Calculated properties

Task: estimate the r²SCAN+rVV10 result for monoclinic C14H6S4 in C2/c, No. 15.
Answer: electron density of states mass 4.8 m_e, effective density of conduction states at 300 K 2.7e+20 per cm³, distance to the next conduction band 0.01 eV, hole mass 2.4 m_e, hole density of states mass 5.6 m_e and effective density of valence states at 300 K 3.3e+20 per cm³

Task: estimate the r²SCAN+rVV10 result for triclinic Rb2GaNpCl6 (rubidium gallium neptunium chloride) in P-1, No. 2.
Answer: electron density of states mass 13 m_e, effective density of conduction states at 300 K 1.2e+21 per cm³, distance to the next conduction band of its spin 0.04 eV, distance to the conduction bottom of the other spin 0.75 eV, hole mass 8.9 m_e and hole density of states mass 4.1 m_e

Q: What does r²SCAN give for cubic AgBC4N4 in P-43m, No. 215?
A: The electron density of states mass is 12 m_e, the effective density of conduction states at 300 K is 9.9e+20 per cm³, the distance to the next conduction band is 0.00 eV, the hole mass is 10 m_e, the hole density of states mass is 26 m_e and the effective density of valence states at 300 K is 3.3e+21 per cm³.

Q: What does r²SCAN+rVV10 give for rhombohedral KYPo2 in R-3m, No. 166?
A: The electron density of states mass is 1.4 m_e, the effective density of conduction states at 300 K is 4.3e+19 per cm³, the distance to the next conduction band is 1.67 eV, the hole mass is 0.45 m_e, the hole density of states mass is 0.87 m_e and the effective density of valence states at 300 K is 2e+19 per cm³.

Task: estimate the r²SCAN+U result for rhombohedral Sr3YCoO6 (strontium yttrium cobalt oxide) in R-3c, No. 167.
Answer: electron density of states mass 19 m_e, effective density of conduction states at 300 K 2e+21 per cm³, distance to the next conduction band 0.00 eV, hole mass 2.8 m_e, hole density of states mass 2.6 m_e and effective density of valence states at 300 K 1e+20 per cm³

Q: What does r²SCAN give for KMn5S8 in P-1?
A: The electron density of states mass is 1.8 m_e, the effective density of conduction states at 300 K is 5.9e+19 per cm³, the distance to the next conduction band of its spin is 0.12 eV, the hole mass is 2.0 m_e, the hole density of states mass is 3.4 m_e and the effective density of valence states at 300 K is 1.5e+20 per cm³.

Q: What does r²SCAN give for trigonal Rb3LiTc2O8 (rubidium lithium technetium oxide) in P-3m1, No. 164?
A: The electron density of states mass is 13 m_e, the effective density of conduction states at 300 K is 1.2e+21 per cm³, the distance to the next conduction band of its spin is 0.00 eV, the hole mass is 13 m_e, the hole density of states mass is 9.6 m_e and the effective density of valence states at 300 K is 7.4e+20 per cm³.

Task: estimate the r²SCAN+rVV10 result for C18H16Cl2N2O2 in P-1.
Answer: electron density of states mass 5.6 m_e, effective density of conduction states at 300 K 3.3e+20 per cm³, distance to the next conduction band 0.00 eV, hole mass 8.2 m_e, hole density of states mass 6.9 m_e and effective density of valence states at 300 K 4.5e+20 per cm³

Task: estimate the r²SCAN+rVV10 result for hexagonal PbS (lead sulfide) in P63/m, No. 176.
Answer: electron density of states mass 3.0 m_e, effective density of conduction states at 300 K 1.3e+20 per cm³, distance to the next conduction band 0.37 eV, hole mass 0.74 m_e, hole density of states mass 2.2 m_e and effective density of valence states at 300 K 8.1e+19 per cm³
As measured, PbS (halite, Fm-3m) has a hole mass of 0.1 m_e (density-of-states).

Task: estimate the r²SCAN+rVV10 result for triclinic C20H10Cl2N2O2 in P-1, No. 2.
Answer: electron density of states mass 3.0 m_e, effective density of conduction states at 300 K 1.3e+20 per cm³, distance to the next conduction band 1.12 eV, hole mass 26 m_e, hole density of states mass 14 m_e and effective density of valence states at 300 K 1.3e+21 per cm³

Q: What does r²SCAN give for tetragonal YbYV2O8 (ytterbium yttrium vanadium oxide) in I-4m2, No. 119?
A: The electron density of states mass is 29 m_e, the effective density of conduction states at 300 K is 3.9e+21 per cm³, the distance to the next conduction band of its spin is 2.25 eV, the hole mass is 31 m_e, the hole density of states mass is 17 m_e and the effective density of valence states at 300 K is 1.7e+21 per cm³.

Q: What does r²SCAN give for triclinic Ti2ON2 in P1, No. 1?
A: The electron density of states mass is 0.99 m_e, the effective density of conduction states at 300 K is 2.5e+19 per cm³, the distance to the next conduction band is 0.56 eV, the hole mass is 1.3 m_e, the hole density of states mass is 2.5 m_e and the effective density of valence states at 300 K is 9.6e+19 per cm³.

Q: What does r²SCAN+U give for rhombohedral MnTi3V2(PO4)6 in R3, No. 146?
A: The electron density of states mass is 5.4 m_e, the effective density of conduction states at 300 K is 3.2e+20 per cm³, the distance to the next conduction band of its spin is 0.06 eV, the distance to the conduction bottom of the other spin is 0.13 eV, the hole density of states mass is 20 m_e and the effective density of valence states at 300 K is 2.3e+21 per cm³.

Task: estimate the r²SCAN result for Na2SeO4 in Fddd.
Answer: electron density of states mass 0.54 m_e, effective density of conduction states at 300 K 9.8e+18 per cm³, distance to the next conduction band 1.75 eV, hole mass 6.5 m_e, hole density of states mass 11 m_e and effective density of valence states at 300 K 9.8e+20 per cm³

Task: estimate the r²SCAN+U+rVV10 result for monoclinic FeAl2I8 (iron aluminum iodide) in C2/m, No. 12.
Answer: electron density of states mass 9.8 m_e, effective density of conduction states at 300 K 7.7e+20 per cm³, distance to the next conduction band of its spin 0.20 eV, hole mass 3.0 m_e, hole density of states mass 4.9 m_e and effective density of valence states at 300 K 2.7e+20 per cm³

Task: estimate the r²SCAN+rVV10 result for triclinic C2H4N2O4 in P-1, No. 2.
Answer: electron density of states mass 12 m_e, effective density of conduction states at 300 K 1.1e+21 per cm³, distance to the next conduction band 0.01 eV, hole mass 18 m_e, hole density of states mass 17 m_e and effective density of valence states at 300 K 1.7e+21 per cm³